a single S adatom on bare CoSi2(111), ending in a Si-Co-Si trilayer by r2SCAN+rVV10 => distance to the nearest Si atom (at the easiest hop's saddle) 2.05 Å, height above the clean surface's outermost atom (at the easiest hop's saddle) 1.44 Å, Bader charge (at the easiest hop's saddle) -0.97 e, magnitude of its Hirshfeld spin moment (at the easiest hop's saddle) 0.00 μB